First-principles data

BaLa2S4 in No. 122
functional: r²SCAN+rVV10
volume per atom: 25 A^3/atom

CaZnBi2 in I4/mmm
functional: r²SCAN+rVV10
volume per atom: 27 A^3/atom

SrCa6Zn2 in No. 12
functional: r2SCAN
volume per atom: 36 A^3/atom

YZrNi2 in No. 11
functional: r2SCAN
volume per atom: 18 A^3/atom